Formula & Case & Method & Result \\
\hline
single gas-phase pair of neutral Ru and Lu atoms & lowest electronic state found, positive if the Lu end is positive & scalar-relativistic r²SCAN & μ(R = 1.4 Å) 1.90 D; μ(R = 1.5 Å) 1.41 D; μ(R = 1.6 Å) 1.04 D; μ(R = 1.8 Å) 0.94 D; μ(R = 2 Å) 1.04 D \\
single gas-phase pair of neutral Cr and Bi atoms & lowest electronic state found, positive if the Bi end is positive & scalar-relativistic r²SCAN & μ(R = 0.7 Å) 1.74 D; μ(R = 0.8 Å) 2.14 D; μ(R = 0.9 Å) -2.29 D; μ(R = 1 Å) -3.26 D; μ(R = 1.1 Å) -3.26 D; μ(R = 1.2 Å) -1.33 D \\
an isolated pair of neutral Rh and Tl atoms & lowest electronic state found, positive if the Tl end is positive & scalar-relativistic r²SCAN & μ(R = 0.9 Å) 1.58 D; μ(R = 1 Å) -1.12 D; μ(R = 1.1 Å) -1.16 D; μ(R = 1.2 Å) -0.83 D; μ(R = 1.3 Å) 0.89 D; μ(R = 1.4 Å) 0.68 D \\
gaseous SnF4(PH3) & name: tetrafluoro(phosphine)tin & ωB97M-V without VV10//ωB97X-D3(BJ) & electric dipole moment 6.41 D \\
gaseous Rh(CH3O)(CO)4 & - & ωB97X-D3(BJ) & electric dipole moment 2.34 D \\
gaseous [LuH3]2 & - & PBE0-D3(BJ) & molecular dipole moment 0.00 D; HOMO level -7.14 eV; calculated ε$_{LUMO}$ − ε$_{HOMO}$ 5.40 eV; zero-point vibrational energy (ZPVE) 94.2 kJ mol⁻¹; absolute entropy at 298 K (standard state) 311 J/(mol K); wavenumber of the strongest IR-active mode in the harmonic approximation 1144 cm⁻¹ \\
gaseous GaCl2(NEt2) & - & PBE0-D3(BJ) & molecular dipole moment 2.96 D; HOMO level -6.85 eV; calculated ε$_{LUMO}$ − ε$_{HOMO}$ 5.74 eV; zero-point vibrational energy (ZPVE) 372.2 kJ mol⁻¹; absolute entropy at 298 K (standard state) 450 J/(mol K); wavenumber of the strongest IR-active mode in the harmonic approximation 3128 cm⁻¹ \\
gaseous LaCp3(OH2) & - & PBE0-D3(BJ) & molecular dipole moment 3.11 D; HOMO level -5.77 eV; calculated ε$_{LUMO}$ − ε$_{HOMO}$ 4.79 eV; zero-point vibrational energy (ZPVE) 720.5 kJ mol⁻¹; absolute entropy at 298 K (standard state) 574 J/(mol K); wavenumber of the strongest IR-active mode in the harmonic approximation 779 cm⁻¹ \\
gaseous CoCl(OH) & name: chloro(hydroxo)cobalt & ωB97M-V without VV10//ωB97X-D3(BJ) & electric dipole moment 1.87 D \\
gaseous V(NMe2)4 & name: tetrakis(dimethylamido)vanadium & ωB97M-V without VV10//ωB97X-D3(BJ) & electric dipole moment 0.00 D \\
gaseous H2O2 & - & ωB97X-D3(BJ) & electric dipole moment 1.85 D \\
gaseous WCl5(NCO) & name: pentachloro(isocyanato)tungsten & ωB97M-V without VV10//ωB97X-D3(BJ) & electric dipole moment 0.62 D \\
gaseous Zr(SiH3)Cl3 & - & ωB97X-D3(BJ) & electric dipole moment 0.44 D \\
gaseous Rh(CH2CHCH2)3 & - & PBE0-D3(BJ) & μ 0.41 D; HOMO energy -5.99 eV; calculated HOMO–LUMO separation 5.68 eV; zero-point vibrational energy (ZPVE) 561.8 kJ mol⁻¹; standard molar entropy S°_m(298 K) 432 J/(mol K) \\
gaseous CoH & name: cobalt monohydride & ωB97M-V without VV10//ωB97X-D3(BJ) & electric dipole moment 2.86 D \\
gaseous Ti(NMe2)3(acac) & acac: acetylacetonato & PBE0-D3(BJ) & molecular dipole moment 2.55 D; HOMO level -5.65 eV; calculated ε$_{LUMO}$ − ε$_{HOMO}$ 4.31 eV; zero-point vibrational energy (ZPVE) 940.4 kJ mol⁻¹; absolute entropy at 298 K (standard state) 677 J/(mol K); wavenumber of the strongest IR-active mode in the harmonic approximation 1662 cm⁻¹ \\